- La2Zn5Al3 (C222), Ge substituting for Al (5-fold site), 1 in 9: r2SCAN density of states within about 0.4 eV of the Fermi level 0.385 states/eV per atom
- WMo2S6 (Cm, #8), neutral sulfur vacancy defect (site 2 of 4), cell size N_atoms = 36: HSE06+D3(BJ) computed widest gap near the Fermi level 0.974 eV, computed gap between filled and empty levels 0.974 eV